Q: What does r2SCAN with semicore states give for an O atom (bonded to 2 In and 1 Ga at 1.88 to 2.20 Å) in InGaZnO₄ quenched into the amorphous state at 3 K ps⁻¹ (sample 4, generated by quenching, no defect introduced) (remark: such values missed their lab check; a learned potential made the glass)?
A: The oxygen-17 quadrupolar coupling C_Q is 5.53 MHz.